Simulation summary

Q: What does DFT-r2SCAN give for Mn₂O₉ScSr₄ (Fmm2)?
A: The calculated Eg sampled on the k-grid (possibly larger than the full-zone gap, set to 0 when less than 0.1 eV) is 0.00 eV.

Q: What does DFT-PBE give for HfNiP (Pnma)?
A: The calculated Eg sampled on the k-grid (possibly larger than the full-zone gap, set to 0 when less than 0.1 eV) is 0.00 eV.

Task: estimate the DFT-r2SCAN result for F₆HgMn₂ (P4₂/mnm).
Answer: calculated Eg sampled on the k-grid (possibly larger than the full-zone gap, set to 0 when less than 0.1 eV) 0.87 eV

Task: estimate the DFT-r2SCAN result for F₇FeInSr (C2/c).
Answer: calculated Eg sampled on the k-grid (possibly larger than the full-zone gap, set to 0 when less than 0.1 eV) 0.74 eV

Q: What does DFT-r2SCAN give for Fe₂O₇Rb₂Sb₂ (P-3m1)?
A: The calculated Eg sampled on the k-grid (possibly larger than the full-zone gap, set to 0 when less than 0.1 eV) is 2.71 eV.

Q: What does PBE+U give for CrLi₂Na₃O₄ (Pmn2₁)?
A: The calculated Eg sampled on the k-grid (possibly larger than the full-zone gap, set to 0 when less than 0.1 eV) is 1.34 eV.

Q: What does PBE+U give for EuFe6Sn6 (Cmcm)?
A: The calculated Eg sampled on the k-grid (possibly larger than the full-zone gap, set to 0 when less than 0.1 eV) is 0.00 eV.

Q: What does DFT-r2SCAN give for Cr₂Hf₄K₂O₁₃ (C2/m)?
A: The calculated Eg sampled on the k-grid (possibly larger than the full-zone gap, set to 0 when less than 0.1 eV) is 0.38 eV.

Q: What does DFT-PBE give for Dy₃Mn₂Sn₉ (Immm) (remark: 4f levels left out)?
A: The calculated Eg sampled on the k-grid (possibly larger than the full-zone gap, set to 0 when less than 0.1 eV) is 0.00 eV.

Q: What does DFT-r2SCAN give for Li4Co3AlO8 (R-3m)?
A: The calculated Eg sampled on the k-grid (possibly larger than the full-zone gap, set to 0 when less than 0.1 eV) is 1.94 eV.

Task: estimate the DFT-PBE result for CCrMn₂Si (I4/mcm).
Answer: calculated Eg sampled on the k-grid (possibly larger than the full-zone gap, set to 0 when less than 0.1 eV) 0.00 eV

Task: estimate the PBE+U result for BCEuRe (Pmmn).
Answer: calculated Eg sampled on the k-grid (possibly larger than the full-zone gap, set to 0 when less than 0.1 eV) 0.00 eV

Q: What does PBE+U give for Li3YV4O12 (P1)?
A: The calculated Eg sampled on the k-grid (possibly larger than the full-zone gap, set to 0 when less than 0.1 eV) is 0.96 eV.

Task: estimate the PBE+U result for GdFe4As12 (Im-3).
Answer: calculated Eg sampled on the k-grid (possibly larger than the full-zone gap, set to 0 when less than 0.1 eV) 0.00 eV

Q: What does DFT-r2SCAN give for AsF₁₂Ni₃ (Im-3m)?
A: The calculated Eg sampled on the k-grid (possibly larger than the full-zone gap, set to 0 when less than 0.1 eV) is 0.00 eV.

Task: estimate the DFT-r2SCAN result for CdNi₁₁O₁₆ (P-4m2).
Answer: calculated Eg sampled on the k-grid (possibly larger than the full-zone gap, set to 0 when less than 0.1 eV) 0.00 eV

Q: What does PBE+U give for Cs₂MnO₃ (Cmce)?
A: The calculated Eg sampled on the k-grid (possibly larger than the full-zone gap, set to 0 when less than 0.1 eV) is 0.75 eV.

Task: estimate the DFT-PBE result for C₆Mn₁₂Sm (R-3m) (remark: 4f levels left out).
Answer: calculated Eg sampled on the k-grid (possibly larger than the full-zone gap, set to 0 when less than 0.1 eV) 0.00 eV

Q: What does PBE+U give for Ca2PbV2O8 (R3m)?
A: The calculated Eg sampled on the k-grid (possibly larger than the full-zone gap, set to 0 when less than 0.1 eV) is 3.29 eV.

Task: estimate the DFT-r2SCAN result for Rb4NiFe2O6 (C2/m).
Answer: calculated Eg sampled on the k-grid (possibly larger than the full-zone gap, set to 0 when less than 0.1 eV) 1.44 eV

Task: estimate the DFT-r2SCAN result for Fe3OF5 (C2/m).
Answer: calculated Eg sampled on the k-grid (possibly larger than the full-zone gap, set to 0 when less than 0.1 eV) 0.00 eV

Task: estimate the DFT-PBE result for ZrMoNi11 (Imm2).
Answer: calculated Eg sampled on the k-grid (possibly larger than the full-zone gap, set to 0 when less than 0.1 eV) 0.00 eV

Task: estimate the PBE+U result for LaMnO₇Si₂ (Cmme).
Answer: calculated Eg sampled on the k-grid (possibly larger than the full-zone gap, set to 0 when less than 0.1 eV) 1.61 eV

Q: What does DFT-PBE give for Cr4Zr4Si7 (I4/mmm)?
A: The calculated Eg sampled on the k-grid (possibly larger than the full-zone gap, set to 0 when less than 0.1 eV) is 0.00 eV.